| formula | space group | theory | result |
|---|---|---|---|
| CdTcO4Br | C2/m | r²SCAN | electron effective mass m* 4.60 m0 |
| SrGa2(P2O7)2 | P-1 | r²SCAN | electron effective mass along a direction 18° from [110] 0.48 m0; me* at 19° from the (100) plane normal 0.50 m0; electron effective mass me* at 15° from c 0.57 m0 |
| NaUTiO5 | C2/c | r2SCAN+U | volume 16.1 A^3/atom |
| RhSbS4 | C2/m | r2SCAN+rVV10 | rigidity modulus 29.5 GPa; tensile modulus 72.3 GPa; Poisson's coefficient ν 0.23; density 4.70 g/cc; bulk modulus B 30.6 GPa; universal anisotropy index A^U 5.9 |
| Sr2PtGa4Ge3 | P-4m2 | r²SCAN | σ_abs/V for a small spherical nanoparticle in water at λ = 400–700 nm 14 μm²/μm³; σ_abs/V for a small spherical nanoparticle in water at λ = 700–1350 nm 4.5 μm²/μm³ |
| ZrTiTe | Pnma | r²SCAN | stiffness coefficient c11 201 GPa; stiffness coefficient c12 111 GPa; stiffness coefficient c13 68.5 GPa; stiffness coefficient c22 178 GPa; stiffness coefficient c23 85.5 GPa; stiffness coefficient c33 213 GPa |
| PaPdGeH | P3m1 | r²SCAN | formation energy -0.62 eV atom⁻¹ |
| α-zirconium oxyphosphate | - | HSE | calculated band gap Eg 6.05 eV |